Formula & Theory & Remark & Result \\
\hline
ligand-dissociation step Ru(CH3C(CH)C(CH2)CH3)* ⟶ Ru* + CH3C(CH)C(CH2)CH3* at the Ru(10-15) surface & optB88-vdW//rev-vdW-DF2 & the same calculation in rev-vdW-DF2 missed its lab check; no saddle was found on the path & energy barrier of the proposed pathway from the adsorbed reactant 0.64 eV \\
the reaction SiH3Cl* → SiH2Cl* + H* on Mo(110) & r2SCAN+rVV10//rev-vdW-DF2 & the same calculation in rev-vdW-DF2 missed its lab check; it probably has a faster way to split; no saddle, as the path falls straight to the products & energy barrier of the proposed pathway from the adsorbed reactant 0.09 eV; maximum energy along the proposed reaction path, relative to the gas-phase reactant -2.75 eV \\